{"formula": "elementary step cyclo[C(CH₂CH₃)CH₂CH₂CH₂CH]* → cyclo[C(CH₂CH₃)CH₂CH₂CHCH]* + H* on the Rh(211) surface", "xc": "rev-vdW-DF2", "remark": "not checked against measurements", "surface reaction energy ΔE, each adsorbate in its own cell [eV]": -0.33}
{"formula": "reaction MoO2Cl2* + SiCl3* → MoO2Cl* + SiCl4* on Mo/Si-terminated tetragonal MoSi2(110)", "xc": "optB88-vdW//rev-vdW-DF2", "remark": "this method puts whole depositions too far uphill", "surface reaction energy ΔE, each adsorbate in its own cell [eV]": 0.53}